Calculated properties

With r²SCAN, we obtain for orthorhombic Al₄Pd₄La₃ (Immm) a formation energy of -0.9 eV/atom.
Calculations on rhombohedral ThTm₃Rb₃Te₈ (R-3m) with r2SCAN+rVV10 (remark: 4f levels left out) yield an energy above hull of 6 meV/atom, a density of 5.82 g/cm³ and a formation energy with spin-orbit coupling of -1.557 eV/atom.
With r²SCAN, we obtain for Ba2ZnSe2F2 (P-4m2) a mean Bader charge (Ba) of 1.59 e, a mean Bader charge (Zn) of 0.76 e, a mean Bader charge (Se) of -1.12 e and a mean Bader charge (F) of -0.85 e.
With r²SCAN, we obtain for hexagonal Sn₃Pt₂NiSc₃ (P-62m) a mean Bader basin volume (Sc) of 11.0 Å³, a mean Bader basin volume (Ni) of 15.8 Å³, a mean Bader basin volume (Pt) of 26.8 Å³ and a mean Bader basin volume (Sn) of 21.9 Å³.
Calculations on orthorhombic AgCo₂Sc₈ (Imm2) with r²SCAN yield a magnetic moment of 0.0 μB/atom.
With r²SCAN, we obtain for hexagonal ZnAuZr (P-62m) a mean Bader charge (Zr) of 1.73 e, a mean Bader charge (Au) of -1.73 e and a mean Bader charge (Zn) of 0.00 e.
With r²SCAN, we obtain for KMnP (P4/nmm) a hole mass (in the ab plane) of 0.57 m_e.
Calculations on tetragonal WV₂Nb (P4/mmm) with r²SCAN yield a magnetic moment of 0.0 μB/atom.
Calculations on C32H20N4 (P-1) with r2SCAN+rVV10 yield a volume of 10 Å³/atom.
With r2SCAN+rVV10, we obtain for monoclinic KCs₂PBr₆ (P2₁/c) a mean Bader charge (Cs) of 0.87 e, a mean Bader charge (K) of 0.82 e, a mean Bader charge (P) of 0.92 e and a mean Bader charge (Br) of -0.58 e.
With r²SCAN, we obtain for Ca2ZnWO6 (C2/m) a formation energy of -2.7 eV/atom.
Calculations on Ba6PdSe5 (C2/m) with r2SCAN+rVV10 yield a distance to the next valence band of 0.73 eV.
With r2SCAN+U, we obtain for monoclinic ordered NpBr₀.₅Cl₂.₅ (Pm) a volume of 27 Å³/atom.
Calculations on trigonal K₃AgS₂O₈ (P-3m1) with r²SCAN yield an electron density of states mass of 0.63 m_e, an effective density of conduction states at 300 K of 1.2e+19 per cm³, a distance to the next conduction band of 2.94 eV, a hole mass of 4.9 m_e, a hole density of states mass of 16 m_e and an effective density of valence states at 300 K of 1.6e+21 per cm³.
With r²SCAN, we obtain for tetragonal Ag₄Sr₂SbAs₃ (P-4m2) an absorption of a small sphere in water (400 to 700 nm) of 16 μm²/μm³ and an absorption of a small sphere in water (700 to 1350 nm) of 10 μm²/μm³.
With HSE06, we obtain for monoclinic VTaS (P2₁/c) a calculated band gap of 0.0 eV.